Simulation summary

## PtSiSb (Pbca)
a search for surface states (r²SCAN) results
remark: a narrow gap among heavy atoms, without spin-orbit coupling
theoretical part of the gap that surface states fill: 0.21 eV

## ZnSn(BO3)2 (R-3), face: (1 0 4)
a search for surface states (r²SCAN) results
theoretical part of the gap that surface states fill: 1.12 eV
theoretical reach of filled surface states into the gap: 0.80 eV
theoretical reach of empty surface states into the gap: 0.32 eV

## BaLaCuSe3 (Pnma), face: (0 0 1)
a search for surface states (r²SCAN) results
theoretical part of the gap that surface states fill: 0.24 eV
theoretical reach of filled surface states into the gap: 0.17 eV
theoretical reach of empty surface states into the gap: 0.06 eV

## zinc orthosilicate phase III, face: (1 0 0)
a search for surface states (r²SCAN) results
theoretical part of the gap that surface states fill: 0.43 eV
theoretical reach of filled surface states into the gap: 0.43 eV
theoretical reach of empty surface states into the gap: 0.00 eV